First-principles data

Sc₄Ir₇Si₆ (Im-3m, #229) / r2SCAN / small-sphere absorption in water over the 400–700 nm range: 6.7 μm²/μm³ / small-sphere absorption in water over the 700–1350 nm range: 3.0 μm²/μm³